Computed values

| Crystal | Space group | Case | Functional | Result |
|---|---|---|---|---|
| chalcopyrite MgSnSb₂ | - | temperature: 300 | r²SCAN+rVV10 | maximum directional lattice thermal conductivity at 300 K from the Boltzmann transport equation with r2SCAN 7.96 W/(m K); Tr(κ_L)/3 of the isotopically pure material at 300 K (BTE, r2SCAN functional) 8.02 W/(m K); four-phonon scattering rate of heat-carrying phonons normalized to their total rate at 300 K (Boltzmann equation, r2SCAN functional) 19.0 %; MFP below which phonons contribute 50% of κ_lat at 300 K (r²SCAN, BTE) 329.6 nm; aa component of the lattice thermal conductivity tensor at 300 K (BTE with r2SCAN force constants) 7.88 W/(m K); phonon thermal conductivity along b at 300 K from r²SCAN Boltzmann transport calculations 7.88 W/(m K) |
| rhombohedral lanthanum gallium oxide | - | - | r²SCAN | maximum directional lattice thermal conductivity at 300 K from the Boltzmann transport equation with r2SCAN 4.02 W/(m K) |
| KTaWSi₄N₈ | Pmm2, orthorhombic | temperature: 300 | r²SCAN | maximum directional lattice thermal conductivity at 300 K from the Boltzmann transport equation with r2SCAN 73.05 W/(m K); Tr(κ_L)/3 of the isotopically pure material at 300 K (BTE, r2SCAN functional) 52.94 W/(m K); four-phonon scattering rate of heat-carrying phonons normalized to their total rate at 300 K (Boltzmann equation, r2SCAN functional) 4.9 %; MFP below which phonons contribute 50% of κ_lat at 300 K (r²SCAN, BTE) 67.4 nm; aa component of the lattice thermal conductivity tensor at 300 K (BTE with r2SCAN force constants) 1.98 W/(m K); phonon thermal conductivity along b at 300 K from r²SCAN Boltzmann transport calculations 73.05 W/(m K) |
| La₆(B₃O₉)(BO₃)₃ | Pm, monoclinic | temperature: 300 | r²SCAN | maximum directional lattice thermal conductivity at 300 K from the Boltzmann transport equation with r2SCAN 2.11 W/(m K); Tr(κ_L)/3 of the isotopically pure material at 300 K (BTE, r2SCAN functional) 1.88 W/(m K); four-phonon scattering rate of heat-carrying phonons normalized to their total rate at 300 K (Boltzmann equation, r2SCAN functional) 16.0 %; MFP below which phonons contribute 50% of κ_lat at 300 K (r²SCAN, BTE) 28.7 nm; aa component of the lattice thermal conductivity tensor at 300 K (BTE with r2SCAN force constants) 1.70 W/(m K); phonon thermal conductivity along b at 300 K from r²SCAN Boltzmann transport calculations 2.11 W/(m K) |
| ZnGa₂GeN₄ | I4̄2m, tetragonal | temperature: 300, grain: 20 | r²SCAN | maximum directional lattice thermal conductivity at 300 K from the Boltzmann transport equation with r2SCAN 91.72 W/(m K); Tr(κ_L)/3 of the isotopically pure material at 300 K (BTE, r2SCAN functional) 97.88 W/(m K); four-phonon scattering rate of heat-carrying phonons normalized to their total rate at 300 K (Boltzmann equation, r2SCAN functional) 3.5 %; MFP below which phonons contribute 50% of κ_lat at 300 K (r²SCAN, BTE) 354.4 nm; aa component of the lattice thermal conductivity tensor at 300 K (BTE with r2SCAN force constants) 86.79 W/(m K); phonon thermal conductivity along b at 300 K from r²SCAN Boltzmann transport calculations 86.79 W/(m K) |
| Sr₃Hg₃Sb₄ | I4̄3d, cubic | temperature: 300 | r²SCAN | maximum directional lattice thermal conductivity at 300 K from the Boltzmann transport equation with r2SCAN 0.46 W/(m K); Tr(κ_L)/3 of the isotopically pure material at 300 K (BTE, r2SCAN functional) 0.47 W/(m K); four-phonon scattering rate of heat-carrying phonons normalized to their total rate at 300 K (Boltzmann equation, r2SCAN functional) 19.2 %; MFP below which phonons contribute 50% of κ_lat at 300 K (r²SCAN, BTE) 15.7 nm; aa component of the lattice thermal conductivity tensor at 300 K (BTE with r2SCAN force constants) 0.46 W/(m K); phonon thermal conductivity along b at 300 K from r²SCAN Boltzmann transport calculations 0.46 W/(m K) |
| half-Heusler TiCoSb | F-43m | - | r²SCAN | maximum directional lattice thermal conductivity at 300 K from the Boltzmann transport equation with r2SCAN 24.97 W/(m K) |
| ZnBe₂Se₃ | P3m1, trigonal | temperature: 300, grain: 20 | r²SCAN | maximum directional lattice thermal conductivity at 300 K from the Boltzmann transport equation with r2SCAN 28.24 W/(m K); Tr(κ_L)/3 of the isotopically pure material at 300 K (BTE, r2SCAN functional) 27.47 W/(m K); four-phonon scattering rate of heat-carrying phonons normalized to their total rate at 300 K (Boltzmann equation, r2SCAN functional) 8.4 %; MFP below which phonons contribute 50% of κ_lat at 300 K (r²SCAN, BTE) 126.8 nm; aa component of the lattice thermal conductivity tensor at 300 K (BTE with r2SCAN force constants) 28.24 W/(m K); phonon thermal conductivity along b at 300 K from r²SCAN Boltzmann transport calculations 28.24 W/(m K) |
| CuAgP₄ | P2₁, monoclinic | temperature: 300 | r²SCAN | maximum directional lattice thermal conductivity at 300 K from the Boltzmann transport equation with r2SCAN 1.07 W/(m K); Tr(κ_L)/3 of the isotopically pure material at 300 K (BTE, r2SCAN functional) 0.80 W/(m K); four-phonon scattering rate of heat-carrying phonons normalized to their total rate at 300 K (Boltzmann equation, r2SCAN functional) 25.0 %; MFP below which phonons contribute 50% of κ_lat at 300 K (r²SCAN, BTE) 5.2 nm; aa component of the lattice thermal conductivity tensor at 300 K (BTE with r2SCAN force constants) 0.61 W/(m K); phonon thermal conductivity along b at 300 K from r²SCAN Boltzmann transport calculations 0.81 W/(m K) |
| NaLiBa₂B₂S₆ | P2₁/c, monoclinic | temperature: 300 | r²SCAN | maximum directional lattice thermal conductivity at 300 K from the Boltzmann transport equation with r2SCAN 0.85 W/(m K); Tr(κ_L)/3 of the isotopically pure material at 300 K (BTE, r2SCAN functional) 0.75 W/(m K); four-phonon scattering rate of heat-carrying phonons normalized to their total rate at 300 K (Boltzmann equation, r2SCAN functional) 16.3 %; MFP below which phonons contribute 50% of κ_lat at 300 K (r²SCAN, BTE) 23.8 nm; aa component of the lattice thermal conductivity tensor at 300 K (BTE with r2SCAN force constants) 0.70 W/(m K); phonon thermal conductivity along b at 300 K from r²SCAN Boltzmann transport calculations 0.85 W/(m K) |
| InGaAsP | R3m | - | r²SCAN+rVV10 | maximum directional lattice thermal conductivity at 300 K from the Boltzmann transport equation with r2SCAN 22.57 W/(m K) |
| Ga₄SiO₈ | C2/m, monoclinic | - | r²SCAN | maximum directional lattice thermal conductivity at 300 K from the Boltzmann transport equation with r2SCAN 16.29 W/(m K) |